Formula & Space group & System & Theory & Result \\
\hline
SiAs & I4mm & - & DFT-LDA & lowest Γ-point phonon frequency excluding acoustic modes (imaginary reported as negative) 232.2 1/cm \\
Al₂GaTl₂N₅ & I4̄m2 & - & DFT (PBEsol) & lowest Γ-point phonon frequency excluding acoustic modes (imaginary reported as negative) 54.09 1/cm \\
aluminum niobate (AlNbO₄) & Pnc2 & uniaxially strained by +0.8% along [100] & HSE06 hybrid DFT & lowest Γ-point phonon frequency excluding acoustic modes (imaginary reported as negative) 148.9 1/cm \\
AsTe3 & Pmmm & on the lattice of SbTe3 & DFT (PBEsol) & lowest Γ-point phonon frequency excluding acoustic modes (imaginary reported as negative) -66.18 1/cm \\
AuInTe4 & C2/m & - & HSE06 hybrid DFT & lowest Γ-point phonon frequency excluding acoustic modes (imaginary reported as negative) 36.93 1/cm \\
Mg2Cd3Te5 & I-4m2 & +2.4% uniaxial strain along [100] & r2SCAN+D4 & lowest Γ-point phonon frequency excluding acoustic modes (imaginary reported as negative) 30.55 1/cm; orientationally averaged electronic relative permittivity εr,∞ 6.324; direction-averaged n(0) 2.515 \\
NbMg₄PN₆ & Cm & - & PET-OMAD-S (machine-learned potential) & lowest Γ-point phonon frequency excluding acoustic modes (imaginary reported as negative) 173.4 1/cm \\
SiCl₃ & R3̄ & - & r2SCAN+D3(BJ) & lowest Γ-point phonon frequency excluding acoustic modes (imaginary reported as negative) 36.13 1/cm \\
AlGa₂BP₄ & P3m1 & +1.5% (101̄0) biaxial strain & PET-MAD-S 1.6 (machine-learned potential) & lowest Γ-point phonon frequency excluding acoustic modes (imaginary reported as negative) 78.40 1/cm \\
InAgZr & F4̄3m & - & DFT (PBEsol) & lowest Γ-point phonon frequency excluding acoustic modes (imaginary reported as negative) 155.2 1/cm \\
rock-salt gallium telluride & - & uniaxially strained by -1% along [111] & PET-OMat-S (machine-learned potential) & lowest Γ-point phonon frequency excluding acoustic modes (imaginary reported as negative) 71.40 1/cm \\
rock-salt scandium monoselenide & Fm3̄m & -2% (001) biaxial strain & MACE-MPA-0 (machine-learned potential) & lowest Γ-point phonon frequency excluding acoustic modes (imaginary reported as negative) 190.4 1/cm \\
AuRb₄Br₃ & Cmmm & - & r2SCAN meta-GGA & lowest Γ-point phonon frequency excluding acoustic modes (imaginary reported as negative) 27.42 1/cm \\
ZnCdCs₂P₂ & P6̄m2 & - & PET-OMat-S (machine-learned potential) & lowest Γ-point phonon frequency excluding acoustic modes (imaginary reported as negative) 36.47 1/cm \\
GaPt₂Ti₂Sb & I4̄2d & - & DFT (PBEsol) & lowest Γ-point phonon frequency excluding acoustic modes (imaginary reported as negative) 92.69 1/cm \\
ZrGa2 & P6/mmm & - & HSE06 hybrid DFT & lowest Γ-point phonon frequency excluding acoustic modes (imaginary reported as negative) 13.12 1/cm \\
In₄NAs₃ & Amm2 & - & MACE-MPA-0 (machine-learned potential) & lowest Γ-point phonon frequency excluding acoustic modes (imaginary reported as negative) 42.23 1/cm \\
SnRh₃ & Pm3̄m & - & DFT (PBEsol) & lowest Γ-point phonon frequency excluding acoustic modes (imaginary reported as negative) 124.6 1/cm; electron-phonon coupling constant λ 0.554; electronic mean free path at T = 300 K 3.796 nm \\
TiWSiN & Pmm2 & - & DFT (PBEsol) & lowest Γ-point phonon frequency excluding acoustic modes (imaginary reported as negative) 121.1 1/cm; electron-phonon coupling constant λ 0.370; electronic mean free path at T = 300 K 6.204 nm \\
Ti₂GeC MAX phase & P6₃/mmc & - & r2SCAN meta-GGA & lowest Γ-point phonon frequency excluding acoustic modes (imaginary reported as negative) 97.60 1/cm \\
Zn₂Ba₂PSbF₂ & P4mm & - & PET-MAD-S 1.6 (machine-learned potential) & lowest Γ-point phonon frequency excluding acoustic modes (imaginary reported as negative) 65.01 1/cm \\
InBiO₂S & P4mm & in the unit cell of BiGaO₂S & DFT (PBEsol) & lowest Γ-point phonon frequency excluding acoustic modes (imaginary reported as negative) 101.4 1/cm; orientationally averaged electronic relative permittivity εr,∞ 7.319; direction-averaged n(0) 2.705; optical birefringence (extraordinary minus ordinary) -0.364 \\
Ag₃YMg₂ & P4/mmm & - & HSE06 hybrid DFT & lowest Γ-point phonon frequency excluding acoustic modes (imaginary reported as negative) 68.85 1/cm \\
In₃Ti₄ & P6/mmm & - & MACE-MPA-0 (machine-learned potential) & lowest Γ-point phonon frequency excluding acoustic modes (imaginary reported as negative) 48.48 1/cm \\